We ran DFT (r2SCAN) on Y3ScO6 (space group Ia-3) and found that its ε_s is 14.5.

We ran r2SCAN+rVV10 on Cs8K8Pb15PdCl48 (space group P1) and found that its modulus of rigidity is 8 GPa and its elastic modulus (E) is 22 GPa.

We ran DFT (r2SCAN) on ScCo4Zn8 (space group I4/mmm) and found that its formation energy is -0.15 eV per atom.

We ran r2SCAN+rVV10 on the (021) surface plane of Li2B2Se5 (space group Cmcm) and found that its surface energy σ is 0.24 J m⁻².

We ran DFT (r2SCAN) on the (112) surface plane of La2MgAl7 (space group P-4m2) and found that its surface energy σ is 0.82 J m⁻².

When Ca8Zr3RuO16 (space group C2/m) is calculated with hybrid DFT (HSE06), the calculated band gap is 2.57 eV.

When OsBe7Ge8As16 (space group P1) is calculated with hybrid DFT (HSE06), the calculated band gap is 0.31 eV.

When Y2CrSbO7 (space group Imma) is calculated with r2SCAN+U, the ΔG_OH* is 1.24 eV, the OER overpotential is 0.34 V, the ΔG(OH* → O*) is 1.57 eV and the absolute deviation of the OH* → O* reaction free energy from 1.6 eV is 0.03 eV.

We ran r2SCAN+rVV10 on BaGe7P12 (space group R-3) and found that its theoretical density is 3.32 g/cm^3, its formation energy with respect to competing phases is 222 meV/atom and its E_coh is 3.66 eV per atom.

We ran r2SCANh on SrInP (space group Pnma) and found that its magnetization M is 0.00 μ_B/atom.

When interstitial Ga in InF (space group Pbcm) is calculated with the study of a defect in HSE06 (with r2SCAN+rVV10's lattice and size correction), the deepest defect level from the nearest band edge (HSE06) is 0.37 eV.

When Sc8C3OS4 (space group R-3m) is calculated with r2SCAN+rVV10, the theoretical density is 3.78 g/cm^3, the formation energy with respect to competing phases is 18 meV/atom, the E_coh is 6.39 eV per atom and the DOS(E_F) is 0.23 per eV per atom.

We ran DFT (r2SCAN) on the (010) surface plane of Sr2Ni9Zn (space group Cmmm) and found that its surface energy σ is 1.35 J m⁻².

We ran r2SCAN+rVV10 on AgInSeS (space group I212121) and found that its formation energy is -0.52 eV per atom.

Measurements on MgSO4 (Cmcm) find a formation enthalpy of -1284.9 kJ/mol, or -2.2195 eV/atom (298 K). We ran DFT (r2SCAN) on MgSO4 (magnesium sulphate) (space group Cmcm) and found that its formation energy is -2.12 eV per atom.

We ran r2SCAN+rVV10 on BaIrSi (space group P4/nmm) and found that its bulk modulus B is 38 GPa.

We ran r2SCAN+rVV10 on BaAu4Bi12 (space group Im-3) and found that its formation energy is -0.13 eV per atom.

We ran DFT (r2SCAN) on the (110) surface plane of Mn5Fe3 (space group Cmmm) and found that its surface energy σ is 1.92 J m⁻².

When AgScSe2 (space group R3m) is calculated with hybrid DFT (HSE06), the calculated smallest direct gap is 2.44 eV and the calculated band-gap energy (incl. SOC) is 1.58 eV.

When Gd3ScO (space group Pm-3m) is calculated with DFT (r2SCAN), the theoretical density is 7.42 g/cm^3, the formation energy with respect to competing phases is 116 meV/atom, the E_coh is 4.96 eV per atom and the DOS(E_F) is 0.98 per eV per atom.

When La2Cu3Zn2 (space group Cmcm) is calculated with DFT (r2SCAN), the root mean square Fermi velocity is 3.66 10⁵ m/s, the Drude plasma frequency for E ∥ a is 3.96 eV, the plasma energy along the b direction is 3.04 eV and the ω_p (E ∥ c) is 3.15 eV.

We ran r2SCAN+rVV10 on cubic SrTiO3 (space group Pm-3m) (face: (1 0 0)) and found that its E_surf of the energetically most favourable (100) termination is 1.17 J m⁻².

We ran DFT (r2SCAN) on the (103) surface plane of YNi2Si2 (space group I4/mmm) (spin polarization neglected) and found that its work function is 4.13 eV.

When the (110) surface plane of Ta4ZnB (space group P4/mcc) is calculated with DFT (r2SCAN), the work function is 4.00 eV.

We ran r2SCAN, against HSE06's band edges on interstitial Ni (Ni_i) in Dy2O3 (dysprosia) (space group P-3m1) (remark: 4f levels left out) and found that its donor level below the CBM is 1.70 eV, its defect acceptor level above the valence band edge is 4.49 eV and its depth of the defect's deepest level from the nearer band edge is 2.86 eV.

When pyrochlore Pb2Ta2O7 (space group Fd-3m) is calculated with hybrid DFT (HSE06), the calculated band gap is 2.56 eV.

In experiments on Cu2ZnSiTe4 (stannite, I-42m), the band gap is 1.47 eV (300 K, direct). We ran hybrid DFT (HSE06) on Cu2ZnSiTe4 (space group I-4) and found that its calculated smallest direct gap is 1.45 eV.

We ran hybrid DFT (HSE06) on HgH10C6O2 (space group P2_1/c) and found that its calculated band gap is 4.32 eV.

When interstitial Zn in Ca3Mg2Cu2P4 (space group P-3m1) is calculated with the study of a defect (r2SCAN, against HSE06's band edges), the mid-gap defect formation energy in the most favourable chemical-potential limit is 2.64 eV and the formation energy of the interstitial with the Fermi level at midgap, referenced to the pure element is 2.53 eV.

When Cu2CdSiTe2S2 (space group C2) is calculated with the study of doping limits (r2SCAN, against HSE06's band edges), the n-type Fermi-level pinning position below the conduction band edge is 1.00 eV, the p-type pinning energy relative to the VBM is -0.12 eV and the lower of the n-type and p-type doping limits is -0.12 eV.

We ran r2SCAN+rVV10 on AgIn2AlAs2Te2 (space group P-4m2) and found that its modulus of rigidity is 20 GPa and its elastic modulus (E) is 55 GPa.

We ran r2SCAN+D4 on CuC3N3H4Br (space group P-1) and found that its crystal elongation from the Wulff construction is 1.86, its Wulff shape flatness is 1.467, its area fraction of the dominant facet family in the Wulff shape is 27 %, its weighted surface energy of the Wulff shape is 0.21 J m⁻², its energy of formation of a 5 nm nanocrystal is -0.045 eV per atom and its equilibrium morphology sphericity is 0.79.